Calculated properties

1. ordered Cd<sub>0.25</sub>Mg<sub>0.75</sub>S<sub>0.75</sub>Se<sub>0.25</sub> (Amm2): PET-MAD-S 1.6 (machine-learned potential) isotropic shear modulus μ (Hill approximation) 18.95 GPa, Hill Young's modulus E<sub>H</sub> 51.07 GPa, Poisson's ratio (Hill) 0.348, aggregate compressional wave velocity V<sub>P</sub> 5.122 km s⁻¹, S-wave velocity of the polycrystalline material 2.474 km s⁻¹, θ<sub>D</sub> from the mean sound velocity 286.4 K
2. Au1 Cl4 Na1 (P2<sub>1</sub>/c): PET-OMAD-S+D3(BJ) (machine-learned potential) isotropic shear modulus μ (Hill approximation) 4.36 GPa, Hill Young's modulus E<sub>H</sub> 12.10 GPa, Poisson's ratio (Hill) 0.388, aggregate compressional wave velocity V<sub>P</sub> 2.340 km s⁻¹, S-wave velocity of the polycrystalline material 1.000 km s⁻¹, θ<sub>D</sub> from the mean sound velocity 118.4 K